First-principles data

Compound	Symmetry	System	Theory	Work function φ [eV]	observed
SrRuP	P4/nmm	(001) face	r²SCAN+rVV10	3.12	-
CeRh2Si2	I4/mmm	(103) face	DFT (PBE)	3.77	-
BaAlSi	P6_3/mmc	(10-12) face	DFT (PBE)	3.16	-
LiLu2Ru	Fm-3m	(111) surface	r²SCAN+rVV10	2.84	-
Sc	Fm-3m	(331) face	DFT (PBE)	3.26	Sc (phase not stated): work function = 3.5 eV (polycrystal, preferred literature value)
Zr2Au	I4/mmm	(001) face	r²SCAN+rVV10	4.57	-
ReIr	Pmma	(101) face	DFT (r2SCAN)	4.80	-
B2 RuGa	-	(210) face	DFT (PBE)	4.41	-
Zr2Ir	I4/mcm	(310) face	DFT (PBE)	3.71	-
CsPt4P3	P4/mmm	(100) face	r²SCAN+rVV10	4.68	-
YNi	Pm-3m	(211) surface, no spin	DFT (r2SCAN)	3.04	-
YCo2B2	I4/mmm	(103) surface, no spin	r²SCAN+rVV10	3.99	-
KPt	Cmcm	(110) face	DFT (PBE)	2.08	-
BaAu	Pnma	(100) face	DFT (PBE)	2.08	-
ZrPS	Immm	(011) surface	DFT (PBE)	5.19	-
LaRhGe	P4/nmm	(001) surface	r²SCAN+rVV10	2.43	-
MgAl3C3	P6_3/mmc	(10-12) face	DFT (r2SCAN)	4.05	-
YRhSb	F-43m	(110) face	DFT (r2SCAN)	3.54	-
BaAuSn3	I4mm	(100) face	DFT (PBE)	3.64	-
K2Li5Pt10	Amm2	(100) face	DFT (PBE)	1.50	-
DyMnSi	Pnma	(101) surface	DFT (r2SCAN)	3.09	-
Ba3Nb8O13	I4/mmm	(001) surface	r²SCAN+rVV10	1.16	-
Hf3P2	Pnma	(111) face	DFT (r2SCAN)	4.07	-
RhIrO3	P2_1/c	(102) face	DFT (r2SCAN)	5.54	-